With r2SCAN, we obtain for trigonal PdAu$_{3}$Sn$_{6}$ (space group P3m1, trigonal) (-2.4% biaxial strain parallel to (0001)) a volume per atom of 23 A^3/atom.

Calculations on tetragonal GaAl$_{4}$N$_{2}$P$_{3}$ (space group I$\bar{4}$m2, tetragonal) ([001] axis strained uniaxially by -0.5%) with TM yield a volume per atom of 16 A^3/atom.